[LAK on r²SCAN geometries] amorphous In-Zn-O with In:Zn = 2:1, O atom (bonded to 4 In; 3.41 Å from the defect) at an O vacancy holding two H (charge 0; as two H on metals; the missing O was bonded to 1 In and 2 Zn; nearest metals Zn at 2.0 Å, In at 2.1 Å, Zn at 2.3 Å, In at 3.4 Å and In at 3.4 Å) (remark: such values missed their lab check; a learned potential made the glass; the sign means little, as η is near 1): quadrupole coupling C_Q of ¹⁷O = -2.35 MHz
[LAK on r²SCAN geometries] amorphous In-Ga-Zn oxide (In:Ga:Zn = 3:2:1), O atom (neighbours Ga at 1.95 Å (which has 3 O), In at 2.14 Å (5 O), In at 2.15 Å (6 O), In at 2.36 Å (6 O); 3.03 Å from the defect) at an O vacancy holding one H (charge +1; as H on metal; the missing O was bonded to 1 In, 1 Ga and 2 Zn; nearest metals Ga at 1.9 Å, Zn at 2.3 Å, In at 2.5 Å, Zn at 2.6 Å and Ga at 3.2 Å) (remark: such values missed their lab check; a learned potential made the glass; includes a lasting rearrangement of the glass; the sign means little, as η is near 1): quadrupole coupling C_Q of ¹⁷O = -2.21 MHz, field-gradient asymmetry η = 0.95
[LAK on r²SCAN geometries] amorphous Ga₂O₃, O atom (neighbours Ga at 1.80 Å (which has 4 O), Ga at 1.84 Å (4 O), Ga at 2.10 Å (5 O); 2.5 Å from the defect) at an O vacancy (charge 0; the missing O was bonded to 4 Ga; nearest metals Ga at 1.2 Å, Ga at 1.7 Å, Ga at 2.2 Å, Ga at 2.5 Å and Ga at 3.5 Å) (remark: such values missed their lab check; a learned potential made the glass): quadrupole coupling C_Q of ¹⁷O = -5.47 MHz, field-gradient asymmetry η = 0.81
[DFT (r2SCAN)] amorphous Ga-Zn-O with Ga:Zn = 1:2, O atom (bonded to 3 Ga and 1 Zn at 1.87 to 2.23 Å), defect-free, quenched sample 6 (remark: such values missed their lab check; a learned potential made the glass): quadrupole coupling C_Q of ¹⁷O = 3.59 MHz, field-gradient asymmetry η = 0.68
[HSE06 on r²SCAN geometries] amorphous In-Ga-Zn-O (In:Ga:Zn = 2:3:1), O atom (bonded to 2 Ga and 1 Zn at 1.83 to 1.97 Å), defect-free, quenched sample 4 (remark: such values missed their lab check; a learned potential made the glass): quadrupole coupling C_Q of ¹⁷O = 4.44 MHz
[DFT (r2SCAN)] amorphous In-Ga-O with In:Ga = 1:5, O atom (bonded to 3 Ga at 1.84 to 2.02 Å), defect-free, quenched sample 3 (remark: such values missed their lab check; a learned potential made the glass): quadrupole coupling C_Q of ¹⁷O = 3.91 MHz, field-gradient asymmetry η = 0.70
[DFT (r2SCAN)] amorphous In-Ga-Zn-O (In:Ga:Zn = 2:1:3), O atom (bonded to 1 In, 1 Ga and 2 Zn at 2.04 to 2.13 Å), defect-free, quenched sample 6 (remark: such values missed their lab check; a learned potential made the glass): quadrupole coupling C_Q of ¹⁷O = 2.78 MHz, field-gradient asymmetry η = 0.78
[DFT (r2SCAN)] amorphous In-Zn-O with In:Zn = 1:2, O atom (bonded to 4 In at 2.18 to 2.25 Å), defect-free, quenched sample 5 (remark: such values missed their lab check; a learned potential made the glass): quadrupole coupling C_Q of ¹⁷O = 1.88 MHz, field-gradient asymmetry η = 0.36